Computed values

When the band of the C-C stretch of CH3 bonded to C (mixed with the antisymmetric N-C stretch of CH2 bonded to C and N; rock of CH3 bonded to C; one mode per cell) at the reacting site after the step O-SiMe3* + SiH2(NEt2)2 → O-SiH2(NEt2)* + SiMe3(NEt2) (earlier: SiMe3(NMe2) binds at O-H and loses NMe2 as HNMe2) on low-cristobalite SiO<sub>2</sub>(101) (single-silanol coverage: 4.9 nm⁻²) (1.6 nm² surface cell) is calculated with r²SCAN+rVV10 (remark: not checked against measurements; the product may have lower forms), the out-of-plane IR intensity per cell is 7.0 km/mol.